compound & symmetry & case & functional & remark & conduction-band effective mass [m_e] \\
\hline
Al5As3Se3 & Pmm2 & at 1 GPa & r2SCAN & doubtful & 0.34 \\
SrLa2HfO6 & R-3 & - & r2SCAN & - & 0.60 \\
CsSbF4 & C2 & - & r2SCAN & - & 1.29 \\
magnesium wolframate & I4$_{1}$/a, no. 88 & - & PBEsol & - & 1.53 \\
CuAs2O4 & P42/mbc & - & r2SCAN+D3(BJ) & doubtful & 2.86 \\
PbSrCl$_{6}$ & R$\bar{3}$m, no. 166 & - & mTASK & - & 0.38 \\
YGaI2Cl2 & P-1 & +1% biaxial strain in the (001) plane & r2SCAN+rVV10 & doubtful & 1.34 \\
CaS$_{2}$C$_{2}$O$_{6}$F$_{6}$ & R$\bar{3}$, no. 148 & -2.4% (0001) biaxial strain & r2SCAN+D3(BJ) & - & 0.96 \\